{"compound": "La4SnSe3", "space_group": "I4/mmm", "method": "HSE06", "computed E_g^SOC [eV]": 0.00}
{"compound": "Ta3Nb6Mo", "space_group": "P21/m", "method": "r2SCAN", "computed E_g^SOC [eV]": 0.00}
{"compound": "CoCuSb", "space_group": "#129", "method": "r2SCAN", "computed E_g^SOC [eV]": 0.00}
{"compound": "Ba2Au3Zn4Bi", "space_group": "#115", "method": "r2SCAN", "computed E_g^SOC [eV]": 0.00}